| compound | theory | remark | result |
|---|---|---|---|
| 2D heterostructure yttrium oxybromide/In2Se3-down | HSE06 with r²SCAN's spin-orbit shift | - | computed band gap of the bottom layer 1.50 eV; computed band gap of the top layer 5.89 eV |
| Pa-3 MgTe2(100) on I-42d CuAlTe2(110) | r²SCAN+rVV10 | - | interfacial work of separation 0.382 J/m2; minimum distance across the interface d$_{min}$ 2.56 Å; interface dipole (ID) -0.160 eV |
| cubic SrTl(100)/cotunnite-type barium hydride (100) stack | r²SCAN+rVV10 | - | minimum distance across the interface d$_{min}$ 1.97 Å; interface dipole (ID) 1.15 eV |
| P4/mbm V3B2(100) on Pm-3m SrTiO3(110) | r²SCAN+rVV10 | this method failed a lab check: work of separation | interfacial work of separation 2.84 J/m2 |
| corundum-type chromia(0001) on antifluorite sodium telluride (111) | r²SCAN+rVV10 with HSE06 band edges | - | band offset VBM(film) − VBM(substrate) -1.08 eV; band offset CBM(film) − CBM(substrate) 0.742 eV |
| orthorhombic strontium pyroniobate (010)/tetragonal InGaAs$_{2}$(100) [zincblende (110)] stack | r²SCAN+rVV10 | - | interfacial work of separation 0.801 J/m2; minimum distance across the interface d$_{min}$ 2.32 Å; interface dipole (ID) -1.44 eV |
| tetragonal barium tungstate (001) on orthorhombic tetraindium triselenide (010) | r²SCAN+rVV10 with HSE06 band edges | - | band offset VBM(film) − VBM(substrate) -3.41 eV; band offset CBM(film) − CBM(substrate) 2.18 eV |
| monolayer WSe2 on Cr(110) | r²SCAN+rVV10 with HSE06 band edges | this method failed a lab check: a barrier's change between two contacts, against spectra | n-type SBH 0.759 eV; p-type SBH 0.990 eV |